Simulation summary

crystal & system & functional & remark & result \\
\hline
Y$_{2}$O$_{3}$ glass & reaction Y-O + HF → Y-F + H-O of one molecule with one Y-O bond, one site picked for a low TS, d(Y–O) = 3.91 Å, CN(attacked Y) = 5 O, CN(leaving O) = 3 Y, ∠Y–O–Y = 81°, 89°, 136° to the bond & rev-vdW-DF2 on r2SCAN+rVV10 geometries & the same calculation in r2SCAN+rVV10 missed its lab check on reaction energies; a learned potential made the glass; other bonds change too; the search is unsure in glasses with a metal; the molecule falls apart with no barrier; the attacked bond doesn't fully break; counted from a lower form of the glass & reaction energy relative to the gas-phase molecule and the pristine glass (negative = exothermic) -1.78 eV \\
elementary step RuH(PF$_{3}$)$_{2}$* → Ru(PF$_{3}$)$_{2}$* + H* on the Ru/Si-terminated (110) surface of RuSi in the CsCl structure type & - & rev-vdW-DF2 & this method puts whole depositions too far uphill & ΔE$_{rxn}$ (species adsorbed separately) 0.27 eV \\
a-Al$_{2}$O$_{3}$ with a surface OH coverage of 7.2 per nm² & reaction O-H* + WCl5 → O-WCl4* + HCl, 1.11 nm² supercell & optB88-vdW//r2SCAN+rVV10 & not checked against measurements; one patch of a glass that a learned potential made; the slab has a lower form & reaction energy from the separated reactants to the adsorbed products -2.14 eV; ΔE, separated reactants → separated products -1.64 eV; by-product desorption energy 0.50 eV \\
reaction Si(CH3)3(OC(CF3)(CHC(CF3)(O)))* → hfac* + Si(CH3)3* on Ir(111) & hfac: hexafluoroacetylacetonate & RPBE//rev-vdW-DF2 & not checked against measurements & ΔE$_{rxn}$ (species adsorbed separately) -0.05 eV \\
dissociation of adsorbed SiHI into SiI* and H* on Si-terminated t-WSi$_{2}$(112) (tetragonal) & - & rev-vdW-DF2 & not checked against measurements & ΔE$_{rxn}$ (species adsorbed separately) -0.20 eV \\
the reaction MoOCl4* + SiH3* → MoOCl3* + SiH3Cl* on Si-terminated hexagonal MoSi2(10-11) & - & RPBE//rev-vdW-DF2 & this method puts whole depositions too far uphill & ΔE$_{rxn}$ (species adsorbed separately) -0.17 eV \\
clean GaN(11-20) & reaction Ga(CH3)3(g) → Ga(CH3)2* + CH3* (dissociative adsorption; Ga(CH3)2 goes to the N atom and CH3 to the Ga atom) at two bonded surface atoms (bare Ga and bare N), 1.14 nm² cell & RPBE//r2SCAN+rVV10 & not checked against measurements & energy change on going from the separated reactants to the product -0.66 eV \\
bare TiN(100) & reaction [C5H7O2]* + Mo(C6H6)2 → [C5H7O2]Mo(C6H6)* + C6H6 at a full inhibitor layer of acetylacetone (enol) (bound by Hacac → C5H7O2* + ½ H2; 3.4 per nm²), 1.78 nm² cell & optB88-vdW//r2SCAN+rVV10 & not checked against measurements; a structure isn't fully relaxed & reaction energy from the separated reactants to the adsorbed products 0.72 eV; ΔE, separated reactants → separated products 1.17 eV \\
the reaction AlH2Cl* → AlHCl* + H* on Al-terminated RuAl(100) & - & optB88-vdW//rev-vdW-DF2 & this method puts whole depositions too far uphill & ΔE$_{rxn}$ (species adsorbed separately) 0.50 eV \\
a-SiO$_{2}$ with a surface OH coverage of 4.1 per nm² & reaction O-H* + Si(OH)(OtBu)3 → O-Si(OH)(OtBu)2* + tBuOH (Si(OH)(OtBu)3 = tris(tert-butoxy)(hydroxy)silane), 1.45 nm² supercell & rev-vdW-DF2//r2SCAN+rVV10 & not checked against measurements; one patch of a glass that a learned potential made; the slab has a lower form & reaction energy from the separated reactants to the adsorbed products -1.41 eV; ΔE, separated reactants → separated products -1.02 eV; by-product desorption energy 0.39 eV \\
the reaction MoCp(NO)* → Mo(Cp)* + NO* on Mo(321) & - & rev-vdW-DF2 & this method puts whole depositions too far uphill & ΔE$_{rxn}$ (species adsorbed separately) 0.16 eV \\
Si(100)-(2×1), with one Cl on each dimer atom & etch step (*Ge)SiCl3 → *GeCl + SiCl2(g) (SiCl2 leaving; once the site has reacted with 2 Cl2; Ge in place of three of the site's Si neighbours), 1.18 nm² cell & HSE06-D3(BJ)//r2SCAN+rVV10 & r2SCAN+rVV10 missed its lab check on desorption; includes the strain of a crowded layer & energy of reaction with the products at infinite separation 1.38 eV \\
dissociation step *CH$_{3}$OH → *CH$_{3}$ + *OH on the (110) facet of RhAl terminated by both Al and Rh & - & rev-vdW-DF2 & not checked against measurements & ΔE$_{rxn}$ (species adsorbed separately) -0.62 eV \\
formation of cyclo[C(CHCH$_{3}$)CHCHCHCH]* and OH* from adsorbed ethylcyclopentadienyl and O* on Rh(111) & - & RPBE//rev-vdW-DF2 & not checked against measurements & ΔE$_{rxn}$ (species adsorbed separately) 0.03 eV \\
reaction Ta((CH3)3CN)(N(CH3)2)(NH)* → Ta((CH3)3CN)(N(CH3)2)N* + H* on N-terminated ε-TaN(10-11) & - & rev-vdW-DF2 & this method puts whole depositions too far uphill & ΔE$_{rxn}$ (species adsorbed separately) -0.56 eV \\
clean Ru(0001) surface & reaction Ru(chd)(CO)3 → Ru(chd)(CO)2* + CO* (Ru(chd)(CO)3 = tricarbonyl(1,3-cyclohexadiene)ruthenium) at a full inhibitor layer of pyridine (bound by pyridine → pyridine*; 2.5 per nm²), 1.57 nm² supercell & optB88-vdW//r2SCAN+rVV10 & not checked against measurements; the inhibitors move aside, over an unknown barrier & reaction energy from the separated reactants to the adsorbed products -1.92 eV \\